DFT results

Compound & Space group & Method & Electron effective mass [mₑ] \\
\hline
AsSbCl3I3 & P3 & r2SCAN+D3(BJ) & 1.23 \\